DFT results

C4H8GeO8 in P21/c; HSE06; calculated band gap 6.87 eV
tetragonal Zn2PdNb in P4/mmm; r2SCAN; real dielectric function ε_1(633 nm) -5.5; absorptive part ε_2 of the complex permittivity for 633 nm light 12
orthorhombic NbZrHf6 in Amm2; r2SCAN; N(E_F) including spin-orbit coupling 0.85 per eV per atom; spin-orbit-corrected cohesive energy E_coh 5.93 eV atom⁻¹
orthorhombic Al16Pd9Sr2 in Immm; r2SCAN; NN Pd–Al separation 2.48 Å; NN Sr–Pd separation 3.33 Å